First-principles data

- the aqueous cleavage of the Si-O bond of Si(OSiH3)2(O⁻)-OSiH3 (a cluster model of SiO2 in an alkali) by acid hydrolysis with H3O⁺, 3 further explicit waters, etchant at 1 mol/L, associative path: ωB97M-V/SMD//B3LYP-D4 (remark: this method missed its lab check; the change with temperature is unreliable) activation free energy at 80 °C (largest rise from the reactants or any earlier minimum) 68.8 kJ mol⁻¹, log10 of the reaction rate per bond in 1/s from the Eyring equation at 80 °C with 1 M etchant 2.7, activation free energy at 160 °C (largest rise from the reactants or any earlier minimum) 72.6 kJ mol⁻¹, log10 of the reaction rate per bond in 1/s from the Eyring equation at 160 °C with 1 M etchant 4.2
- Si-C bond scission of Si(OH)$_{3}$-CH$_{2}$F by water in aqueous solution (cluster model of an as-made or plasma-exposed low-k film), pure water, 3 explicit water molecules added, via the associative pathway: ωB97M-V/SMD//B3LYP-D4 (remark: this method missed its lab check; the change with temperature is unreliable) activation free energy at 80 °C (largest rise from the reactants or any earlier minimum) 187.6 kJ mol⁻¹, log₁₀(k$_{TST}$/s⁻¹) per bond (pure H₂O, 80 °C) -14.9, activation free energy at 160 °C (largest rise from the reactants or any earlier minimum) 202.6 kJ mol⁻¹, log₁₀(k$_{TST}$/s⁻¹) per bond (pure H₂O, 160 °C) -11.5
- reaction of the HF$_{2}$⁻ anion with Al(NH$_{2}$)$_{2}$(NH$_{3}$)–NHAl(NH$_{2}$)$_{2}$(NH$_{3}$) (model compound for AlN) that cleaves the Al–N linkage in water, extra explicit waters: 3, etchant: 1 M, path: new group binds to the metal first: ωB97M-V/SMD//B3LYP-D4 (remark: this method missed its lab check; the change with temperature is unreliable; the metal has fewer neighbors than in many solids, so may react far more easily than its film; the metal may hold too few waters; ωB97M-V's barriers on metals are below measured ones; forms with a further bridge, which can be much lower, were left out) activation free energy at 80 °C (largest rise from the reactants or any earlier minimum) 43.6 kJ mol⁻¹, log10 of the reaction rate per bond in 1/s from the Eyring equation at 80 °C with 1 M etchant 6.4